DFT results

## SrCa2GeI2 (C2), (001) surface, slab: large
the study of adsorption in HSE06+D4 (starting from r2SCAN+rVV10's structures) results
HSE06-D4 adsorption energy of CO: -0.86 eV

## tetragonal HgZnTe$_2$ (I-42d, no. 122), (1 0 2)-oriented surface, slab: large
the study of adsorption in HSE06+D4 (starting from r2SCAN+rVV10's structures) results
HSE06-D4 adsorption energy of CO: -0.33 eV

## cubic ThPtSn (F-43m, no. 216), (1 0 0)-oriented surface, slab: large
the study of adsorption in HSE06+D4 (starting from r2SCAN's structures) results
HSE06-D4 adsorption energy of CO: -1.21 eV

## NaCuS (P63/mmc), (11-24) surface
the study of adsorption in HSE06+D4 (starting from r2SCAN's structures) results
HSE06-D4 adsorption energy of CO: -0.62 eV

## monoclinic Cs$_8$NiPt$_3$As$_8$ (C2/m, no. 12), (1 0 0)-oriented surface, slab: large
the study of adsorption in HSE06+D4 (starting from r2SCAN's structures) results
HSE06-D4 adsorption energy of CO: -0.69 eV

## monoclinic OsRe$_2$I$_9$ (P2$_1$/m, no. 11), (0 1 0)-oriented surface, slab: large
the study of adsorption in HSE06+D4 (starting from r2SCAN+rVV10's structures) results
HSE06-D4 adsorption energy of CO: -0.63 eV

## tapiolite-(Mn) (manganese tantalate), (1 0 0)-oriented surface, slab: large
the study of adsorption in HSE06+D4 (starting from r2SCAN's structures) results
HSE06-D4 adsorption energy of CO: -0.58 eV

## HfTaGaB3 (Cmcm), (010) surface
the study of adsorption in HSE06+D4 (starting from r2SCAN's structures) results
HSE06-D4 adsorption energy of CO: -0.63 eV

## CuZn4AlS6 (C222), (101) surface
the study of adsorption in HSE06+D4 (starting from r2SCAN's structures) results
HSE06-D4 adsorption energy of CO: -0.73 eV

## BeSnP2 (I-42d), (100) surface, slab: large
the study of adsorption in HSE06+D4 (starting from r2SCAN+rVV10's structures) results
HSE06-D4 adsorption energy of CO: -1.14 eV

## rhombohedral Cu$_2$ReCl$_6$ (R-3, no. 148), (0001)-oriented surface, slab: large
the study of adsorption in HSE06+D4 (starting from r2SCAN+rVV10's structures) results
HSE06-D4 adsorption energy of CO: -0.57 eV

## SiSe2 (I-42d), (110) surface, slab: large
the study of adsorption in HSE06+D4 (starting from r2SCAN+rVV10's structures) results
HSE06-D4 adsorption energy of CO: -0.38 eV

## trigonal Ag$_5$F (P-3m1, no. 164), (0001)-oriented surface
the study of adsorption in HSE06+D4 (starting from r2SCAN's structures) results
HSE06-D4 adsorption energy of CO: -0.67 eV

## orthorhombic RbNaNiAs$_2$ (Cmcm, no. 63), (1 1 0)-oriented surface, slab: large
the study of adsorption in HSE06+D4 (starting from r2SCAN's structures) results
HSE06-D4 adsorption energy of CO: -0.33 eV

## monoclinic K$_2$Ag$_8$MnAl$_5$F$_{28}$ (P2/m, no. 10), (0 1 0)-oriented surface
the study of adsorption in HSE06+D4 (starting from r2SCAN+rVV10's structures) results
remark: on one of two sides that nearly tie
HSE06-D4 adsorption energy of CO: -0.87 eV

## Li5TiP3 (Imm2), (010) surface, slab: large
the study of adsorption in HSE06+D4 (starting from r2SCAN's structures) results
HSE06-D4 adsorption energy of CO: -0.38 eV

## trigonal TaNb$_2$Ga$_2$C$_2$ (P-3m1, no. 164), (0001)-oriented surface
the study of adsorption in HSE06+D4 (starting from r2SCAN's structures) results
HSE06-D4 adsorption energy of CO: -1.02 eV

## orthorhombic PbHfS$_3$ (Pnma, no. 62), (1 0 1)-oriented surface, slab: large
the study of adsorption in HSE06+D4 (starting from r2SCAN+rVV10's structures) results
HSE06-D4 adsorption energy of CO: -0.69 eV

## trigonal Li$_2$PaCl$_6$ (P-31c, no. 163), (0001)-oriented surface, slab: large
the study of adsorption in HSE06+D4 (starting from r2SCAN+rVV10's structures) results
HSE06-D4 adsorption energy of CO: -0.17 eV

## orthorhombic CsCuHfSe$_3$ (Cmcm, no. 63), (0 1 1)-oriented surface, slab: large
the study of adsorption in HSE06+D4 (starting from r2SCAN+rVV10's structures) results
HSE06-D4 adsorption energy of CO: -0.85 eV

## trigonal LiSc$_2$PSe$_2$ (P-3m1, no. 164), (0001)-oriented surface, slab: large
the study of adsorption in HSE06+D4 (starting from r2SCAN+rVV10's structures) results
HSE06-D4 adsorption energy of CO: -0.37 eV

## La3Ga2Se7 (P21), (101) surface, slab: large
the study of adsorption in HSE06+D4 (starting from r2SCAN+rVV10's structures) results
HSE06-D4 adsorption energy of CO: -0.56 eV

## Cu2MgSn3S8 (R-3m), (0001) surface, slab: large
the study of adsorption in HSE06+D4 (starting from r2SCAN+rVV10's structures) results
HSE06-D4 adsorption energy of CO: -0.65 eV

## orthorhombic La$_2$AgCuO$_2$Se$_2$ (Pccm, no. 49), (1 2 1)-oriented surface, slab: large
the study of adsorption in HSE06+D4 (starting from r2SCAN's structures) results
HSE06-D4 adsorption energy of CO: -0.56 eV